Calculated properties

## Au3PtY4 (space group Pmm2), neutral yttrium vacancy defect (next to 5 Au and 2 Pt), 32 atoms per supercell, pure elements as reference
GGA-PBEsol results
E_f: 3.27 eV

## AgPtF6 (space group P-31c), neutral platinum vacancy defect, 48 atoms per supercell, pure elements as reference
OFR2 results
remark: doubtful: it includes the strain energy of another functional's geometry
E_f: 6.49 eV

## CdBa2TeO6 (space group R-3), neutral oxygen vacancy defect, 30 atoms per supercell, pure elements as reference
r2SCAN meta-GGA results
E_f: 3.30 eV

## AuCo3N (space group Pm-3m), neutral cobalt vacancy defect, 35 atoms per supercell, pure elements as reference
MACE-MPA-0 (machine-learned potential) results
E_f: 0.57 eV

## stannite-type InMn2CuSe4, neutral copper on the manganese site, 32 atoms per supercell, pure elements as reference
r2SCAN meta-GGA results
E_f: 1.59 eV

## Pt5Mo (space group P-62m), neutral platinum vacancy defect (next to 3 Mo and 9 Pt), 36-atom simulation cell, Pt-rich chemical potentials
r2SCAN+SOC results
remark: doubtful: it includes the strain energy of another functional's geometry
E_f: 1.28 eV

## Sn2SrTe3 (space group P-3m1), neutral oxygen interstitial, 24 atoms per supercell, pure elements as reference
MACE-MPA-0 (machine-learned potential) results
E_f: -2.02 eV

## Sr2PtI (space group P21/m), neutral Sr vacancy (7-fold site), 32-atom cell, from the pure elements
HSE06 hybrid DFT results
remark: doubtful: it includes the strain energy of another functional's geometry
E_f: 1.45 eV

## PbCoO6At (space group P312), neutral hydrogen interstitial, 27 atoms per supercell, pure elements as reference
GGA-PBEsol results
remark: doubtful: the cell isn't fully relaxed
E_f: 2.21 eV

## FeTa2B2 (space group P4/mbm), neutral iron vacancy defect, 30 atoms per supercell, pure elements as reference
HSE06 hybrid DFT results
remark: doubtful: it includes the strain energy of another functional's geometry
E_f: 2.19 eV

## GaSc5N6 (space group C2/m), neutral nitrogen vacancy defect (site 2 of 2), 36 atoms per supercell, pure elements as reference
HSE06 hybrid DFT results
remark: doubtful: it includes the strain energy of another functional's geometry
E_f: 3.57 eV

## TaHf2Ge2 (space group P4/mbm), neutral germanium vacancy defect, 30 atoms per supercell, pure elements as reference
LAK results
remark: doubtful: it includes the strain energy of another functional's geometry
E_f: 3.11 eV

## AlCuPdY3Mg3 (space group P3), neutral magnesium vacancy defect, 27 atoms per supercell, pure elements as reference
HSE06 hybrid DFT results
remark: doubtful: it includes the strain energy of another functional's geometry
E_f: 1.70 eV

## Ga4CoRu3La2 (space group P-4m2), neutral ruthenium vacancy defect (site 1 of 3), 30 atoms per supercell, pure elements as reference
PET-OMat-S (machine-learned potential) results
E_f: 0.17 eV

## La8AsTe4S3 (space group R-3m), neutral As-on-S antisite, 32-atom cell, from the pure elements
SevenNet-0 (machine-learned potential) results
E_f: 0.94 eV

## Al4Co3Ir (space group P4/mmm), neutral iridium vacancy defect, 32 atoms per supercell, pure elements as reference
GGA-PBEsol results
E_f: 2.00 eV

## TlScFr2Br6 (space group Fm-3m), neutral thallium self-interstitial, 30 atoms per supercell, pure elements as reference
TM results
remark: doubtful: it includes the strain energy of another functional's geometry
E_f: 2.01 eV

## La2PdCu3Al4 (space group P-4m2), neutral La-on-Cu antisite (4-fold site), 40-atom cell, from the pure elements
r2SCAN+SOC results
E_f: 1.31 eV

## AlGaPSb (space group P-4m2), neutral phosphorus on the gallium site, 32 atoms per supercell, pure elements as reference
r2SCAN meta-GGA results
E_f: 2.33 eV

## GeSiC3 (space group Cm), neutral carbon vacancy defect (next to 3 C), 50 atoms per supercell, pure elements as reference
PET-MAD-S 1.6 (machine-learned potential) results
E_f: 0.97 eV

## Zn4CdSe4Te (space group Cm), neutral lithium interstitial, 30 atoms per supercell, pure elements as reference
r2SCAN+D3(BJ) results
E_f: 0.18 eV

## ordered HgSe0.25Te0.75 (space group Pmn21), neutral tellurium vacancy defect (site 2 of 2), 32 atoms per supercell, pure elements as reference
r2SCAN meta-GGA results
remark: doubtful: it includes the strain energy of another functional's geometry
E_f: 1.11 eV

## Ga3RuZr2 (space group P63/mmc), neutral ruthenium on the zirconium site, 36 atoms per supercell, pure elements as reference
r2SCAN+SOC results
remark: doubtful: it includes the strain energy of another functional's geometry
E_f: 0.64 eV

## IrGe4 (space group C2/c), neutral Ir interstitial, 30-atom cell, Ir-rich
r2SCAN meta-GGA results
remark: doubtful: the cells may differ in a second way, such as a distortion that only some of them made, so their differences needn't come from the stated change
E_f: -0.26 eV

## Mg2Zn3S4Te (space group Cm), neutral Mg vacancy (3-fold site), 30-atom cell, from the pure elements
N12 results
remark: doubtful: it includes the strain energy of another functional's geometry
E_f: 3.81 eV

## Ir3TiLa2Si4 (space group P-4m2), neutral hydrogen interstitial, 30 atoms per supercell, pure elements as reference
r2SCAN meta-GGA results
E_f: 0.07 eV

## Al4Pt3TiY2 (space group P-4m2), neutral titanium on the aluminum site (site 1 of 3), 30 atoms per supercell, pure elements as reference
HSE06 hybrid DFT results
remark: doubtful: it includes the strain energy of another functional's geometry
E_f: 0.75 eV

## ordered GaSe0.75S0.25 (space group Pmn21), neutral gallium vacancy defect (site 4 of 4), 32 atoms per supercell, pure elements as reference
rVV10 results
E_f: 2.51 eV

## Ga4Al2N5P (space group Cm), neutral Ga vacancy (site 3 of 4), 36-atom cell, from the pure elements
DFT-LDA results
remark: doubtful: it includes the strain energy of another functional's geometry
E_f: 4.68 eV

## Mn3VTe8, neutral vanadium on the tellurium site (next to 3 Mn) in a sheet, 36 atoms per supercell, pure elements as reference
r2SCAN+rVV10 results
remark: doubtful: it includes the strain energy of another functional's geometry
E_f: 2.32 eV

## Al2Co4NbTi (space group P-4m2), neutral aluminum on the titanium site, 32 atoms per supercell, pure elements as reference
HSE06 hybrid DFT results
remark: doubtful: it includes the strain energy of another functional's geometry
E_f: -0.34 eV

## Al5Ag (space group P4/mmm), neutral aluminum vacancy defect (site 3 of 3), 24-atom simulation cell, Al-rich chemical potentials
r2SCAN meta-GGA results
remark: doubtful
E_f: 0.61 eV